{"formula": "intermetallic Mn₂Pt₅Co", "sg": "P3m1", "case": "(0001) biaxial strain, ε = +1.5%", "xc": "DFT-PBEsol", "lattice constant a [Å]": 2.774, "lattice constant c [Å]": 17.25, "density [g/cm³]": 16.54, "mean distance to the nearest neighbour [Å]": 2.596, "shortest distance from Co to its first shell of neighbours [Å]": 2.444, "longest distance from Co to its first shell of neighbours [Å]": 2.774}
{"formula": "InSbF6", "sg": "C2/m", "case": "-1.5% uniaxial strain along [100]", "xc": "DFT-HSE06", "lattice constant a [Å]": 10.16, "lattice constant b [Å]": 6.063, "lattice constant c [Å]": 5.909, "density [g/cm³]": 3.880, "mean distance to the nearest neighbour [Å]": 2.099, "shortest distance from In to its first shell of neighbours [Å]": 2.086}
{"formula": "Ru₂LaGeSi", "sg": "I4mm", "xc": "DFT-PBEsol", "lattice constant a [Å]": 4.231, "lattice constant c [Å]": 9.956, "density [g/cm³]": 8.233, "mean distance to the nearest neighbour [Å]": 2.553}
{"formula": "C₂₈H₁₄Cl₂N₄", "sg": "P1̄", "xc": "r²SCAN+D3(BJ)", "lattice constant a [Å]": 7.219, "lattice constant b [Å]": 7.981, "lattice constant c [Å]": 9.774, "density [g/cm³]": 1.556, "mean distance to the nearest neighbour [Å]": 1.201}
{"formula": "intermetallic Fe₂Pt₃Ni₇", "sg": "C2/m", "xc": "DFT-r2SCAN", "lattice constant a [Å]": 8.939, "lattice constant b [Å]": 5.156, "lattice constant c [Å]": 6.316, "density [g/cm³]": 12.64, "mean distance to the nearest neighbour [Å]": 2.565, "β of the conventional cell [°]": 90.16}
{"formula": "intermetallic MnPt₂Al", "sg": "Cmmm", "case": "(010) biaxial strain, ε = +1%", "xc": "DFT-PBEsol", "remark": "not the ground state", "lattice constant a [Å]": 5.677, "lattice constant b [Å]": 7.033, "lattice constant c [Å]": 2.871, "density [g/cm³]": 13.68, "mean distance to the nearest neighbour [Å]": 2.677, "shortest distance from Pt to its first shell of neighbours [Å]": 2.677}
{"formula": "Cs2HfBr5I", "sg": "I4mm", "case": "+1% biaxial strain in the (110) plane", "xc": "DFT-HSE06", "lattice constant a [Å]": 7.993, "lattice constant c [Å]": 11.40, "density [g/cm³]": 4.427, "mean distance to the nearest neighbour [Å]": 2.942, "shortest distance from Cs to its first shell of neighbours [Å]": 3.997, "longest distance from Cs to its first shell of neighbours [Å]": 4.045}
{"formula": "yttrium scandium selenide (YScSe)", "sg": "P4/nmm", "case": "(001) biaxial strain, ε = +0.8%", "xc": "DFT-r2SCAN", "lattice constant a [Å]": 4.074, "lattice constant c [Å]": 8.010, "density [g/cm³]": 5.316, "mean distance to the nearest neighbour [Å]": 2.925, "shortest distance from Sc to its first shell of neighbours [Å]": 2.881, "longest distance from Sc to its first shell of neighbours [Å]": 2.893}